Within r²SCAN, ScNi2In intermetallic (Fm-3m, #225) is found to have a unit-cell parameter a of 6.222 angstrom.
GaN (zinc blende, compensating vacancies: 4.17% of cation sites, 4.17% of N sites) (unstrained Ga46N46 supercell) was studied in GGA-PBEsol, where its a lattice parameter equals 4.511 angstrom.